Simulation summary

crystal & symmetry & method & result \\
\hline
Ca3Pd4Al4 & Immm & r2SCAN meta-GGA & λ at the reflectance dip 410 nm; reflectivity at the dip 42 % \\
Ca-Au-Al compound Ca₃Au₉Al₂ & Immm, orthorhombic & r2SCAN meta-GGA & plasma frequency 4.80 eV; rms Fermi velocity ⟨v_F²⟩^(1/2) 7.98 ×10⁵ m/s; electrical resistivity times electron MFP 17.9 ×10⁻¹⁶ Ω m²; lowest free-carrier plasma energy 4.26 eV; highest plasma frequency ωp in any direction 5.41 eV; best-axis ρλ 14.5 ×10⁻¹⁶ Ω m² \\
potassium thallium silver bromide (K₂Tl₃AgBr₆) & C2/m, monoclinic & r²SCAN+rVV10 & normalized first moment of the occupied Ag 4d projected density of states about the VBM -2.00 eV; 4p-projected electron count per Br site in the occupied bands 5.5; normalized first moment of the occupied Br 4p projected density of states about the VBM -1.97 eV \\
dysprosium platinum germanide (DyPt₂Ge₂) & P4/nmm, tetragonal & r2SCAN meta-GGA & K0 145 GPa \\